Computed values

DFT (r2SCAN) predicts that In7Ag2Ca3 (R-3m) has a plasma frequency of 5.24 eV, a rms Fermi velocity of 8.32 ×10⁵ m/s, a resistivity times mean free path of 15.8 ×10⁻¹⁶ Ω m², a lowest plasma frequency of 3.90 eV, a highest plasma frequency of 5.80 eV and a resistivity times mean free path along best axis of 13.4 ×10⁻¹⁶ Ω m².
DFT (r2SCAN) gives Ag2MgCa2 (P4/mbm) a quadrupole coupling size (Mg) of 4.70 MHz, a highest NQR line (Mg) of 1.41 MHz, a field gradient Vzz (Ag) of 5.54 ×10²¹ V/m² and a field gradient's asymmetry (Ag) of 0.24.
DFT (r2SCAN) predicts that Mn4Se5S (C2/m) has a nearest neighbours (Mn–Se) of 2.48 Å and a nearest neighbours (Mn–S) of 2.60 Å.
DFT (r2SCAN) predicts that Ba4Ir2O9 (P-3m1) has a bulk modulus of 93 GPa.